Simulation summary

When Cu2MgMnS4 (space group I-42m) is calculated with r2SCAN, the ratio of absorption cross-section to particle volume for a small sphere suspended in water at wavelengths of 400 to 700 nm is 7.5 μm²/μm³ and the ratio of absorption cross-section to particle volume for a small sphere suspended in water at wavelengths of 700 to 1350 nm is 27 μm²/μm³.

When RbCoTiS3 (space group P2_1/m) is calculated with r2SCAN, the hole eff. mass (b direction) is 2.2 m_e, the effective mass of holes at an angle of 2° to [101] is 4.8 m_e and the effective mass of holes at an angle of 8° to [10−1] is 36 m_e.

We ran r2SCAN on BaDyIO6 (space group P312) (remark: 4f levels left out) and found that its computed electronic band gap is 2.96 eV.

We ran r2SCAN on InPuO4 (space group Cmmm) and found that its electron DOS effective mass is 11 m_e, its Nc at 300 K is 9.1e+20 cm^-3, its energy offset of the next same-spin conduction band is 0.04 eV, its hole effective mass is 2.0 m_e, its m*_DOS,h is 3.0 m_e and its valence-band effective DOS at 300 K is 1.3e+20 cm^-3.